DFT results

Task: estimate the MS-B86bl result for TiSn2S2SeTe3 [#1] (remark: doubtful: it includes the strain energy of another functional's geometry).
Answer: excess enthalpy over a mechanical mixture of R3 Ti3S2SeTe3 and R3 Sn3S2SeTe3 7.501 meV/atom